Calculated properties

HSE06-D3(BJ)//r²SCAN+rVV10 run on α-cristobalite SiO2(101) with 4.9 single silanols per nm², reaction O-H* + Ti(C5Me5)(OMe)3 → O-Ti(C5Me5)(OMe)2* + MeOH (first ligand exchange), 1.63 nm² cell finished: calculated initial band gap E_g of the thin slab with its surface states = 7.75 eV, slab HOMO energy vs. vacuum before reaction = -9.20 eV, lowest unoccupied energy level of the starting slab with respect to vacuum = -1.44 eV, calculated transition-state bandgap of the thin slab with surface states included = 4.20 eV, calculated HOMO–LUMO gap of the thin slab after reaction (including surface states, any gaseous by-product removed) = 4.63 eV, vacuum-referenced highest occupied level of the reacted slab once any volatile product has desorbed = -5.92 eV
DD-r²SCAN run on sinoite (Si2N2O), point defect Mn_Si, spin state with total moment 4 μB for defect charge -1 and 5 μB for defect charge -2 finished: transition level ε(-/2-) measured from the VBM = 4.37 eV, transition level ε(-/2-) measured down from the CBM = 3.67 eV